{"formula": "V_Ga + 2 H near the Al2O3/GaN(0001) interface", "case": "depth 3.4 Å in the GaN, Ga-polar (0001) face against Al2O3, interface 1", "xc": "TASK", "remark": "one site in one model; a metastable level in HSE06; the same calculation in HSE06 missed its lab check", "thermodynamic charge transition level ε(0/-1) referenced to the GaN valence band maximum [eV]": 0.55}
{"formula": "C on N's site with added H near the interface of SiO2 on the polar faces of GaN", "case": "depth 3.9 Å in the GaN, Ga-polar (0001) face against SiO2, interface 1", "xc": "HISS", "remark": "one site in one model; the same calculation in HSE06 missed its lab check", "thermodynamic charge transition level ε(+1/0) referenced to the GaN valence band maximum [eV]": 0.25}
{"formula": "V_N–H complex near the Al2SiO5/GaN(0001) interface", "case": "depth 1.5 Å in the GaN, Ga-polar (0001) face against Al2SiO5, interface 1", "xc": "DFT (r2SCAN)", "remark": "one site in one model; one charge is only metastable; includes a wider rearrangement of the stack; its depth differs with its charge; the same calculation in HSE06 missed its lab check", "thermodynamic charge transition level ε(-1/-2) referenced to the GaN valence band maximum [eV]": 3.29}
{"formula": "an N vacancy near the interface of HfO2 on GaN(0001)", "case": "1.5 Å into the GaN from interface 1, the Ga face, (0001), of GaN against HfO2, at a site bonded to 4 Ga", "xc": "DFT (r2SCAN)", "remark": "one site in one model; a metastable level in HSE06; the defect moves or rebonds away from this site; includes a wider rearrangement of the stack; the same calculation in HSE06 missed its lab check", "thermodynamic charge transition level ε(+2/+1) referenced to the GaN valence band maximum [eV]": 0.95}
{"formula": "N vacancy near the Si3N4/polar-GaN interfaces", "case": "GaN(0001)/a-Si3N4, Ga face, interface 1, distance 1.2 Å into a-Si3N4", "xc": "TASK", "remark": "one site in one model; a metastable level in HSE06; the glass itself may hold the carrier; the same calculation in HSE06 missed its lab check", "thermodynamic charge transition level ε(+3/+2) referenced to the GaN valence band maximum [eV]": 0.62}
{"formula": "V_Al near the Al0.5Ga0.5N/GaN(0001) interface, with the Al0.5Ga0.5N pseudomorphic", "case": "GaN (000-1) N-face against Al0.5Ga0.5N, interface 2, 6.0 Å into Al0.5Ga0.5N, site bonded to 4 N", "xc": "HISS", "remark": "one site in one model; a metastable level in HSE06; the defect moves or rebonds away from this site; not converged with the cell's size; the same calculation in HSE06 missed its lab check", "thermodynamic charge transition level ε(+3/+2) referenced to the GaN valence band maximum [eV]": 1.21}